Calculated properties

GaN(0001), with three Cl for every four top Ga atoms, ligand transfer Cl* + HCOOH → HCOO* + HCl, which hands HCOO to a top Ga atom (originally bonded to 3 N and 2 Cl), 1.05 nm² cell by r²SCAN+rVV10 (remark: the polar slab has an unscreened field) → Bader charge of the reacting Cl atom at the transition state -0.36 e, Bader charge of the reacting H atom at the transition state 0.44 e
Ru(10-10) with 1.1 Cl per nm² on its terrace, etch step *RuCl2 + *Cl → RuCl3(g) (the Ru is an adatom, and takes Cl from the terrace), 0.92 nm² cell by r²SCAN+rVV10 (remark: its electronic state is in doubt; r2SCAN+rVV10's magnetism here may be an artefact) → Bader charge of the reacting Cl atom at the transition state -0.51 e